Simulation summary

When K2CaTa2O7 [I4/mmm, no. 139] is calculated with r²SCAN, the density is 5.795 g/cm³, the mean distance to the nearest neighbour is 2.135 Å, the lattice constant a is 3.958 Å, the lattice constant c is 21.67 Å and the mean distance from the Ca site to its 12 nearest neighbours is 2.736 Å.

When ZnZrN2 [I-42d, no. 122] is calculated with DD-r²SCANH, the theoretical smallest direct gap is 3.775 eV.

When YGaAl3N5 [Imm2] (on the lattice of InGaAl3N5) is calculated with r²SCAN, the mean distance to the nearest neighbour is 1.927 Å and the mean distance from the Y site to its 4 nearest neighbours is 2.183 Å.

We ran HSE on ZrFe5O3 [P31m, no. 157] and found that its energy of formation is -1.05 eV/atom.

When Cu2HgGeS2Te2 [C2] (+2% biaxial strain in the (010) plane) is calculated with vdW-DF2 (remark: without LO-TO splitting), the top optical phonon is 252 cm-1.

We ran LDA on Ca2PbWO6 [C2/m, no. 12] and found that its volume is 13.7 Å³/atom.

When CeSH [P63/mmc, no. 194] is calculated with LDA, the theoretical band gap is 0.00 eV.

When K2MnCl4Br2 [I4/mmm, no. 139] is calculated with GGA-PBEsol (remark: without LO-TO splitting), the top optical phonon is 347 cm-1.

When ZnInCd3 [Cm] is calculated with GGA-PBEsol, the density of states within about 0.2 eV of the Fermi level is 0.368 states/eV per atom.

When AgHg2AlSe3S [Cm] is calculated with PET-OMat-S+D3(BJ) (machine-learned potential), the bulk modulus is 50 GPa.

We ran HSE on ZnGaAlSO3 [P1] and found that its theoretical band gap is 3.75 eV.

We ran r²SCAN on K2ZrRuO6 [Amm2, no. 38] and found that its volume is 15.4 Å³/atom.

When MgRh2Si [Fm-3m, no. 225] is calculated with rMS-RPBEl, the volume is 13.3 Å³/atom.

When Na2CaSnSTe3 [Cm, no. 8] is calculated with HSE, the theoretical band gap is 1.88 eV.

We ran r²SCAN+rVV10 on AgZnAlTe3 [Cm, no. 8] (remark: doubtful) and found that its hole mass (harmonic mean over directions) is 0.629 m_e.

We ran GGA-PBEsol on Ti2Ni2GeSi [R3m, no. 160] (fixed Ti2Pt2GeSi cell) and found that its lowest optical phonon at the zone centre (negative if imaginary) is 77.96 cm⁻¹.

When NiCu3 [Pm-3m, no. 221] is calculated with r²SCAN, the energy of formation is 0.03 eV/atom.

We ran MACE-MPA-0 (machine-learned potential) on PdPt7Ge2 [Cm, no. 8] and found that its bulk modulus is 205 GPa.

We ran r²SCAN on Cs2SrSn2S4 [C2/m] and found that its theoretical band gap is 1.17 eV.

We ran HSE on CaCo2Ge2 [I4/mmm] (remark: doubtful: it includes the strain energy of another functional's geometry) and found that its energy of formation is -0.25 eV/atom.

We ran mBEEF on HfTiRu2 [Fm-3m, no. 225] (-1.2% biaxial strain parallel to (001)) and found that its density of states within about 0.2 eV of the Fermi level is 0.203 states/eV per atom, its mean Fermi velocity is 5.310 10⁵ m/s, its energy relative to the unstrained cell is 7.572 meV/atom and its mean in-plane stress, positive in tension is -5.829 GPa.

When hexagonal magnesium boron nitride ((0001) biaxial strain, ε∥ = +1.5%, ε⊥ = 0) is calculated with rVV10, the lowest optical phonon at the zone centre (negative if imaginary) is 54.15 cm⁻¹.

When CsNaZrF6 [P312] is calculated with GGA-PBEsol (remark: without LO-TO splitting), the top optical phonon is 562 cm-1.

We ran PBEsol+D3(BJ) on InGa2AlSb2As2 [Amm2, no. 38] and found that its energy of formation is -0.11 eV/atom.